(V$_{0.75}$Ga$_{0.25}$)$_{2}$O$_{3}$ (space group C2/c), randomly substituted solid solution / r2SCAN+U / average first-neighbour V–O interatomic distance 2.03 Å / average first-neighbour Ga–O interatomic distance 2.01 Å
(100)-oriented CsCl-type LaZn surface, top layer La, then Zn / r2SCAN / work function Φ 2.84 eV